Calculated properties

## SiC, P migration by the interstitial mechanism, 3C, charge +1, unpaired electrons: 2
DFT-HSE06 results
remark: If the spin changes on the way, to 0 unpaired electrons, the barrier in HSE06 could be as low as 2.20 eV; this method missed its lab check
migration barrier in all three dimensions: 2.33 eV

## HfO2, Mg migration by the vacancy mechanism, monoclinic, on Hf's site, paired with a vacancy of Hf, charge -6
RPA+ on r²SCAN's orbitals results
remark: The guest and the vacancy have formal charges of one sign, so they may repel, and be kept together only by the definition; this method missed its lab check
barrier height for migration in the [0 0 1] direction: 2.13 eV

## BN (boron nitride), interstitial sulfur (S_i) diffusion, hexagonal, q = -2
RPA+ on HSE06's orbitals results
remark: this method missed its lab check
Em in the (0 0 1) plane: 0.90 eV

## GaN (gallium(III) nitride) [P63mc], interstitial titanium (Ti_i) diffusion, wurtzite, q = +3, unpaired electrons: 1
DFT-r2SCAN results
Em in the (0 0 1) plane: 1.90 eV
Em (3D, upper bound): 2.14 eV